Formula; Case; Method; κ_Eck at 100 °C for the highest-lying TS; κ_Eck at 200 °C for the highest-lying TS; κ_Eck at 300 °C for the highest-lying TS; κ_Eck at 400 °C for the highest-lying TS
gas-phase ligand exchange Pt(CH3)2(cod) + Al(CH3)2Cl ⟶ Pt(CH3)Cl(cod) + Al(CH3)3; cod: 1,5-cyclooctadiene; ωB97M-V//ωB97X-D3(BJ); 1; 1; 1; 1